First-principles data

cadmium mercury beryllium sulfide (CdHgBe5S7) (R3m) / r2SCAN / reciprocal of the direction-averaged inverse hole effective mass: 0.777 m_e
ordered KCsS0.5Se0.5 (P4mm) / LDA (remark: doubtful) / reciprocal of the direction-averaged inverse hole effective mass: 1.684 m_e
Sn3S5Se (Cm) / TASK (remark: doubtful) / reciprocal of the direction-averaged inverse hole effective mass: 0.662 m_e
MgZn2SSe2 (Cm) / PBEsol / reciprocal of the direction-averaged inverse hole effective mass: 0.358 m_e / G_Hill: 23.88 GPa / Young's modulus E in the Hill approximation: 63.50 GPa / polycrystalline Poisson's ratio ν (Hill average): 0.330 / aggregate compressional wave velocity VP: 4.695 km/s